the gas-phase reaction Mg(NMe2)2 + NH3 → Mg(NH2)(NMe2) + HNMe2 was studied in CCSD(T)//PBE0-D3(BJ) (remark: not checked against measurements; the saddle lies below the separated products; the reactants first form a complex; the barrier from the reactants' complex may be much higher), where its one-step activation enthalpy at 298 K relative to the separated reactants equals -58.9 kJ mol⁻¹. SiHI* dissociation to SiH* and I* on Mo/Si-terminated t-MoSi$_2$(110) was studied in rev-vdW-DF2 (remark: this method missed its lab check; the saddle is mainly another motion than the bond's breaking), where its forward activation barrier from the adsorbed reactant equals 0.17 eV. Within r2SCAN+rVV10, one Ti atom on suspended graphene with a hexa-vacancy comprising one hexagonal ring (adsorbed state, relaxed) (remark: this method missed its lab check) is found to have a distance from the sheet's mid-plane of 0.00 Å. tetragonal ZrNiP$_2$ (P4/nmm) (r2SCAN-relaxed structure) was studied in HSE06 + Boltzmann transport with a constant relaxation time (remark: the same calculation in r2SCAN missed its lab check on Hall coefficients for a constant mean free path; a component's sign depends on the scattering that is assumed; so anisotropic that a polycrystal's value can lie far from the mean), where its 295 K ordinary Hall coeff. (low field, B along a, − for electrons, + for holes) equals -2.73 ×10⁻¹⁰ m³/C, its ordinary part of the weak-field Hall coefficient at 295 K for H//c (R$_H$ < 0 if electron-like) equals -2.39 ×10⁻¹⁰ m³/C and its orientation-averaged normal Hall coefficient at 295 K (low field, negative for n-type conduction) equals -2.62 ×10⁻¹⁰ m³/C. CCHCHCO adsorbed on Ir(211) was studied in optB88-vdW//rev-vdW-DF2 (remark: the same calculation in rev-vdW-DF2 missed its lab check), where its formation energy referenced to gas-phase CH$_4$, H$_2$O and H$_2$ equals 3.67 eV. Within B2GP-PLYP-D3(BJ)//ωB97X-D3(BJ), the gas-phase ion-pair formation e⁻ + YMe2 → YMe⁺ + CH3⁻ + e⁻ (remark: not checked against measurements) is found to have a 0 K thermochemical limit for the reaction of 8.45 eV. Within LAK on r2SCAN geometries, an O atom (bonded to 4 In; 2.99 Å from the defect) (the lower in coupling of 2 such) at interstitial H (charge -1; as H on metal; nearest metals In at 2.0 Å, In at 2.0 Å, In at 2.8 Å, In at 2.9 Å and In at 3.0 Å) in amorphous In-Ga-Zn-O (In:Ga:Zn = 3:1:1) (remark: such values missed their lab check; a learned potential made the glass; usually not the lowest form at this charge; includes a lasting rearrangement of the glass) is found to have a NQCC C_Q for ¹⁷O of 0.92 MHz. Within LAK on r2SCAN geometries, an O atom (bonded to 1 In, 1 Ga and 1 Zn; 1.46 Å from the defect) at interstitial H (charge +1; as a hydroxyl; nearest metals Zn at 2.4 Å, Zn at 2.5 Å, Zn at 2.6 Å, Ga at 2.6 Å and In at 2.6 Å) in a-InGaZnO$_4$ obtained at a quenching rate of 270 K ps⁻¹ (remark: such values missed their lab check; a learned potential made the glass) is found to have a NQCC C_Q for ¹⁷O of 3.60 MHz.